DFT results

| crystal | space group | case | experiment | theory | remark | result |
|---|---|---|---|---|---|---|
| K2NiF4-type Ba₂ZrO₄ | - | C dopant on an O site (next to 2 Zr), sublattice concentration 1/20 | - | PBEsol+SOC | doubtful: differences from other cells or methods may come from unequal k-meshes, smearings or other settings | maximum atom-resolved spin moment 0.664 μB |
| Ge6 Si5 Sn1 | P2 | neutral Si self-interstitial, 24-site supercell | - | LDA | - | maximum atom-resolved spin moment 0.000 μB |
| BaAu2VSe4 | I222 | (001) surface, 8.3 Å film | - | HSE06 | - | maximum atom-resolved spin moment 1.247 μB |
| Ca2NiWO6 | P21/c | (010) surface, 11.0 Å film | - | HSE06 | - | maximum atom-resolved spin moment 1.751 μB |
| Cl6 Co1 Tc1 | P3̄1m | neutral Tc on the Cl site, 24-site supercell | - | HSE03 | - | maximum atom-resolved spin moment 2.637 μB |
| K1 Pr1 S2(112̄0) surface | R3̄m | thickness t = 4.1 Å | - | HSE06 | doubtful: differences from other cells or methods may come from unequal k-meshes, smearings or other settings | maximum atom-resolved spin moment 1.954 μB |
| Rb2RhCo2S4 | Fmmm | (110) surface, 9.8 Å film | - | HISS | - | maximum atom-resolved spin moment 1.957 μB |
| double perovskite Sr₂YTaO₆ | - | Ru dopant on a Ta site, sublattice concentration 1/4 | - | PBE0 | doubtful: differences from other cells or methods may come from unequal k-meshes, smearings or other settings | maximum atom-resolved spin moment 1.885 μB |
| LiRuF6 | P312 | - | - | TASK | - | maximum atom-resolved spin moment 2.269 μB |
| Ag2 Ba1 S3 Se1 V1 | P1 | - | - | HSE06 | - | maximum atom-resolved spin moment 1.086 μB |
| Mn2 N1 P1 Y1 | Cmcm | - | - | HISS | - | maximum atom-resolved spin moment 2.846 μB |
| Ag2 Cr2 S6 Sb1(010) surface | C2/m | thickness t = 16.1 Å | - | HISS | - | maximum atom-resolved spin moment 2.947 μB |
| Se2 V1 | P6̄m2 | - | - | r2SCAN+D3(BJ) | - | maximum atom-resolved spin moment 1.103 μB |
| Al2 O7 V2 | C2/c | - | - | PBEsol | - | maximum atom-resolved spin moment 0.775 μB |
| Ba2 N2 Ru1 | I4/mmm | neutral N-site vacancy, 25-site supercell | - | r²SCAN | doubtful | maximum atom-resolved spin moment 0.919 μB |
| rutile NiF₂ | P4₂/mnm | - | ordered moment 2 μB (tetragonal, for Ni, 23 K) | BEEF-vdW | - | maximum atom-resolved spin moment 1.639 μB |
| C-type Lu₂Si₂O₇ | - | Ta dopant on a Lu site, doped with 25% tantalum | - | HSE06 | doubtful | maximum atom-resolved spin moment 1.060 μB |
| geikielite (MgTiO₃) | R3̄ | W dopant on a Ti site, sublattice concentration 1/8 | - | PBEsol | doubtful: differences from other cells or methods may come from unequal k-meshes, smearings or other settings | maximum atom-resolved spin moment 0.590 μB |
| tetragonal Sr₂CoWO₆(100) surface | - | thickness t = 8.3 Å | - | r²SCAN | not the ground state | maximum atom-resolved spin moment 2.470 μB |
| wurtzite InSb | - | Te dopant on an In site, doped with 5.56% tellurium | - | HSE06 | - | maximum atom-resolved spin moment 0.162 μB |
| orthorhombic perovskite NaFeF₃(001) surface | - | thickness t = 8.1 Å | - | HSE06 | - | maximum atom-resolved spin moment 3.607 μB |
| Ruddlesden-Popper Ba₂SnO₄ | I4/mmm | Na dopant on a Sn site, sublattice concentration 1/5 | - | r2SCAN+D3(BJ)-ATM | doubtful: differences from other cells or methods may come from unequal k-meshes, smearings or other settings | maximum atom-resolved spin moment 0.733 μB |
| Bi1 Dy1 O8 V2 | I4̄m2 | - | - | r²SCAN | - | maximum atom-resolved spin moment 4.859 μB; E_mix (ref. DyVO₄ and BiVO₄, both I41/amd) 4.436 meV per atom |
| Rb2N3I | P4/mbm | Te substituting for I, 1 in 8 | - | TASK | doubtful: differences from other cells or methods may come from unequal k-meshes, smearings or other settings | maximum atom-resolved spin moment 0.473 μB |